gaseous Ru(EtCp)(dmpd)⁻, doublet, rearranged, anion of: (2,4-dimethylpentadienyl)(ethylcyclopentadienyl)ruthenium (DER) by ωB97X-D3(BJ) (remark: the ion is at best metastable) => shortest Ru-C distance 2.051 Å
fluorine-passivated β-Ga₂O₃(010) with 11.6 fluorine atoms per nm², reaction Ga(acac)* + F* + Hacac(g) → Ga(acac)2* + HF(g) at a top Ga atom (originally bonded to 3 F and 2 O), in-plane supercell area: 1.37 nm2 by HSE06-D3(BJ)//r²SCAN+rVV10 (remark: not checked against measurements; a state may be metastable; the surface is metastable, as it has a lower form) => reaction energy of the ligand's uptake -0.20 eV
amorphous HfO2 with 6.7 OH per nm², reaction O-H* + Hf(OtBu)4 → O-Hf(OtBu)3* + tBuOH (Hf(OtBu)4 = tetrakis(tert-butoxo)hafnium) at a full inhibitor layer of bis(dimethylamino)dimethylsilane (bound by SiMe2(NMe2)2 + H* → SiC4H12N* + C2H7N; 1.7 per nm²), less one molecule per cell,, 1.19 nm² cell by HSE06-D3(BJ)//r²SCAN+rVV10 (remark: not checked against measurements; crowded by its periodic images; one patch of a glass that a learned potential made) => activation barrier (from the adsorbed state) 0.52 eV
gaseous ZrCl4(SMe2)⁺, doublet, in loosely held pieces, cation of: tetrachloro(dimethyl sulfide)zirconium by ωB97X-D3(BJ) => zero-point energy 2.223 eV
thermal ALD cycle RuCp(CO)2Et/purge/N₂H₄/purge for Ru growth on Ru(101̄5), doses: 10 Pa for 2 s then 100 Pa for 10 s, with 5 s purges by a mean-field microkinetic model on RPBE//rev-vdW-DF2 (worse than guessing on published processes) (remark: this model missed its lab check; every site acts as a step edge in the model; the precursor already loosens a ligand as it lands; the model has no sink for the precursor's carbon, so any that stays limits growth; self-limited growth) => net Ru growth per cycle (400 °C) 0.86 atoms/nm²
bare TiN(100), Pt atom (bonded to 4 C, and to Ti of the surface) of intact adsorbed Pt(MeCp)Me3, coverage 0.86 per nm² by r²SCAN ΔSCF on r²SCAN+rVV10 geometries (remark: its lab check passed, but had no case like this; partly dissociated, with a bond stretched by over 18%; its calibration, in a metal, may not carry over; less sure for a transition metal in a compound) => core-level Pt 4f7/2 binding energy (from the Fermi level, calibrated to one measured line) 72.81 eV
amorphous phase of InGaZnO₄ (3 K/ps quench), Zn atom (neighbours O at 1.86, 1.91 and 2.00 Å; nearest metal Ga at 2.82 Å; 1.96 Å from the defect) at an O vacancy (charge +1; the missing O was bonded to 2 In, 1 Ga and 1 Zn; nearest metals Ga at 1.5 Å, Zn at 2.0 Å, In at 2.1 Å, In at 2.6 Å and Zn at 3.3 Å) by r²SCAN (remark: a learned potential made the glass; this form is never the stable one in HSE06) => net s spin on the atom (in its PAW sphere) 0.022 electrons, net p spin on the atom (in its PAW sphere) 0.040 electrons, net d spin on the atom (in its PAW sphere) 0.014 electrons
gas-phase ion-pair formation e⁻ + HfCp(NH2)2 → HfCp(NH2)⁺ + NH2⁻ + e⁻ by PBE0-D3(BJ)//ωB97X-D3(BJ) (remark: not checked against measurements) => thermochemical threshold energy at 0 K 9.69 eV
gas-phase reaction Zr(NiPr2)4 → Zr(NiPr2)3 + NiPr2 by ωB97M-V//PBE0-D3(BJ) (remark: not checked against measurements; the functionals disagree widely) => bond dissociation enthalpy at 298 K 344.4 kJ/mol, Gibbs energy of reaction at 298 K and 1 bar 272 kJ/mol, Gibbs energy of reaction at 500 K and 1 bar 224 kJ/mol, Gibbs energy of reaction at 700 K and 1 bar 178 kJ/mol
substitutional defect F_S in an unsupported 1T-HfS₂ sheet one monolayer thick by rev-vdW-DF2 (remark: a shallow level, mostly set by the cell's size; depends on the cell's size; such values missed their lab check) => transition level above valence band (+1/0) 1.02 eV, transition level below conduction band (+1/0) 0.20 eV, transition level relative to the vacuum level (+1/0) -5.50 eV
h-BN-like Zn₀.₆₇Mg₀.₃₃O with 2.08% Ti and 2.08% compensating vacancies on the cation sublattice, constrained to be planar, fully relaxed Zn₃₀Mg₁₆TiO₄₈ supercell, one special quasi-random structure by r²SCAN (remark: not checked against measurements) => lattice constant a 3.449 Å, lattice constant c 4.344 Å
gas-phase dissociative ionization e⁻ + Zr(MeCp)2 → Zr(MeCp)⁺ + MeCp + 2 e⁻ by ωB97M-V//ωB97X-D3(BJ) (remark: not checked against measurements) => thermochemical threshold energy at 0 K 10.12 eV
clean Si-Co-Si trilayer-terminated CoSi₂(111), surface Si atom (bonded to H, 3 Co and 3 Si; level with the adsorbate-free surface's top heavy atom) beside reacted SiH3(NMe2) (split into C2H8NSi (on Co and Si) and H (on Co and Si)), at a coverage of 0.91/nm² by r²SCAN on r²SCAN+rVV10 geometries (remark: other products may be lower) => Bader charge of Si (ground state) 0.87 e, Bader charge of Si (with the core hole, counting its charge) -0.20 e
gas-phase reaction AsH2(NEtMe) → AsH2 + NEtMe by r²SCAN-D4//PBE0-D3(BJ) (remark: not checked against measurements) => bond dissociation enthalpy at 298 K 196.9 kJ/mol
initially bare Si0.5Ge0.5(100), with buckled dimers (p(2×2)), after adsorbing 3.3 HCl per nm², 1.23 nm² cell by r²SCAN+rVV10 (remark: from a provisional projection; one random arrangement of the alloy) => mean Cl-Si ICOHP (added Cl bonded to 1 Si) -7.03 eV, mean Cl-Si bond order ICOBI (added Cl bonded to 1 Si) 0.89
Pt(001)/P4mm-PbTiO₃(001)/Pt(001) junction in short circuit, 25 cation planes thick, ending in TiO2, fcc Pt strained to fit the film, abrupt single-domain model by PBEsol on r²SCAN+rVV10 geometries (remark: the same calculation in r2SCAN+rVV10 missed its lab check; a band edge may be pinned at the Fermi level; includes any change in the interface's bonding) => change in the electron barrier on polarization switching (pointing away from the electrode minus toward it) 0.44 eV
gas-phase dissociative electron attachment e⁻ + TaCl4(NHtBu) → TaCl4⁻ + NHtBu by PBE0-D3(BJ)//ωB97X-D3(BJ) (remark: not checked against measurements; a ground state's spin is unsure) => thermochemical threshold energy at 0 K 1.61 eV
InGaZnO4 (R3m) with Sn on 11.1% of the In sites (1.4×10²¹ cm⁻³), crystal with Ga and Zn in separate layers, periodic array of neutral dopants, at the undoped r2SCAN lattice, no spin-orbit coupling by TASK on r²SCAN geometries (remark: not checked against measurements) => band velocity relative to the undoped band's (corrected for the array's band folding, at the Fermi surface) 0.99, spectral weight kept by the unfolded band (at the Fermi surface) 96 %, share of the band on Sn (at the Fermi surface) 5.8 %, share of the band on the replaced atom before doping (at the Fermi surface) 2.8 %
otherwise H-terminated Ge(001)-(2×1), reaction C2H2(g) → C2H2* (addition to dangling bonds; one C atom bonds to each site) at the two atoms of one dimer (bare Ge and bare Ge), 2.56 nm² simulation cell by r²SCAN+rVV10 => C-Ge distance at the transition state (a bond that the reaction forms, shorter of two) 2.13 Å, C-Ge distance at the transition state (a bond that the reaction forms, longer of two) 3.03 Å, lower bound on the transition state's imaginary frequency 195 cm-1
polar orthorhombic (Pca21) ZrO2 with Ce on 6.25% of the cation sites, (001) film at +1% biaxial strain, one quasi-random Zr30Ce2O64 cell, uniform polarization reversal with the polar and spacer layers swapping roles by HSE06 on r²SCAN+rVV10 geometries => computed band gap (at the transition state) 4.1 eV
CH₂CH(ads) → CH₂C(ads) + H(ads) on the Mo(111) surface by harmonic transition-state theory on optB88-vdW//rev-vdW-DF2 (remark: the same calculation in rev-vdW-DF2 missed its lab check on barriers) => log10 of the forward rate constant in s⁻¹ (200 °C) 9.9, log10 of the forward rate constant in s⁻¹ (300 °C) 10.5, log10 of the forward rate constant in s⁻¹ (400 °C) 10.9, log10 of the backward rate constant in s⁻¹ (300 °C, per site at unit coverages) 5.6
CHCHCH* decomposition to C₂H₂* + CH* on an Si-terminated MnP-type RhSi(011) slab with axes labelled so that b < a < c by rev-vdW-DF2 (remark: not checked against measurements) => reaction energy (each species adsorbed separately) 1.20 eV
[FeCl₅(H₂O)]2- (solvent: water), high-spin octahedral, S = 5/2 by ωB97M-V/SMD//B3LYP-D4 with no outer waters => intrinsic atomic orbital charge on Fe 1.65 e, mean intrinsic atomic orbital charge per Cl ligand -0.74 e, intrinsic atomic orbital charge on the water ligand 0.03 e, intrinsic atomic orbital charge on the most positive H 0.407 e, spin population on Fe 4.20
gas-phase reaction Zn(acac)2(OMe2) → Zn(acac)2 + Me2O, acac: acetylacetonato by PBE0-D3(BJ) (remark: not checked against measurements; a ligand is only loosely held) => bond dissociation enthalpy at 298 K 18.5 kJ/mol, reaction entropy at 298 K and 1 bar 145 J/(mol K)
a-GaZnO (Ga:Zn = 2:1), O atom (bonded to 3 Ga; 3.28 Å from the defect) at an O vacancy holding one H (charge -1; as H on metal; the missing O was bonded to 3 Ga; nearest metals Ga at 1.9 Å, Ga at 1.9 Å, Ga at 2.3 Å, Zn at 3.2 Å and Ga at 3.3 Å) by HSE06 on r²SCAN geometries (remark: such values missed their lab check; a learned potential made the glass; metals trap two of the electrons, and in HSE06 such forms are almost never as stable as charge +1) => quadrupole coupling C_Q of ¹⁷O 4.50 MHz
isolated neutral W–Bi diatomic system, lowest state found, φ defined by V(r) = (Z_1Z_2e²/4πε_0r)φ(r) by scalar-relativistic r²SCAN (remark: not checked against measurements; lacks spin-orbit coupling, which matters here) => screening function (2 Å apart) 6.41e-05, screening function (2.2 Å apart) -1.96e-05, screening function (2.4 Å apart) -5.61e-05
HfSiO₄ with an amorphous structure, reaction Si-O + H2 → Si-H + H-O of one molecule with one Si-O bond, single typical site: bond length 1.62 Å, Si under attack with 4 O neighbors, departing O with 2 Si neighbors and a bond angle of 133° by r²SCAN+rVV10 (remark: a learned potential made the glass; other bonds change too) => zero-point correction to the reaction energy (from the free gas and the empty glass) 0.25 eV
aqueous cleavage of the Sn-O bond of Sn(CH3)(OH)2-OSn(OH)2CH3 (a cluster model of a tin-oxo resist) by two HF, pathway with the new ligand coordinating to the metal first, 3 additional explicit waters, preformed etchant complex at 1 mol/L by PBE0-D3(BJ)/SMD//B3LYP-D4 (remark: this method missed its lab check; the change with temperature is unreliable; the metal has fewer neighbors than in many solids, so may react far more easily than its film; the metal may hold too few waters; ωB97M-V's barriers on metals are below measured ones; forms with a further bridge, which can be much lower, were left out) => log10 of the Eyring rate per bond in s⁻¹ (80 °C, 1 mol/L of preassociated etchant) 8.2
NiSi₂(021) slab, fluorite structure, unreconstructed, terrace ending in a whole Si-Ni-Si layer, vicinal to (111), second lowest-energy edge termination in PBEsol at midway chemical potentials, whose least coordinated atom is Ni with 4 neighbours, with 1 fewer Si atom per period than the crystal and its terraces would have by LDA on rescaled PBEsol geometries (remark: not checked against measurements) => surface energy (chemical potentials midway between the pure elements' limits) 1.7 J/m²
Pca2₁ HfO₂ with 6.25% Ti on the cation sites, (111) layer under equibiaxial strain of -1%, one Hf₃₀Ti₂O₆₄ special quasi-random cell, domain-wall-free polarization reversal through the tetragonal phase by DFT-LDA (remark: the same calculation in r2SCAN+rVV10 missed its lab check; the tetragonal structure is distorted; real films switch at far lower fields) => intrinsic coercive field from the path's steepest slope (forward) 18.6 MV/cm, intrinsic coercive field from the path's steepest slope (backward) 17.0 MV/cm
hydrogenated amorphous silicon nitride (SiN:H) with 20% H (modelled as Si44N62H26), reaction Si-H + CH3OH → Si-OCH3 + H2 of one molecule with one Si-H bond, at one 1.49 Å bond picked for a low product, with the attacked Si bonded to 1 H and 3 N, and the leaving H to 1 Si by transition-state theory on r²SCAN+rVV10 (remark: not checked against measurements; the glass is a bond-switching model; no tunnelling or back reaction) => log10 of the prefactor in s⁻¹ (including the zero-point term, 25 °C) 13.3, log10 of the rate constant in s⁻¹ (once the molecule is beside the bond, 400 °C) -3.3, log10 of the rate per bond in s⁻¹ (in equilibrium with the gas at 1 bar, 400 °C) -5.9, log10 of the prefactor in s⁻¹ (including the zero-point term, 400 °C) 12.4, log10 of the rate constant in s⁻¹ (once the molecule is beside the bond, 900 °C) 3.1, log10 of the rate per bond in s⁻¹ (in equilibrium with the gas at 1 bar, 900 °C) -1.4
the gas-phase dissociative ionization e⁻ + GeH2(NHMe2) → GeH(NHMe2) + H⁺ + 2 e⁻ by CCSD(T)//ωB97X-D3(BJ) (remark: not checked against measurements) => thermochemical threshold energy at 0 K 16.66 eV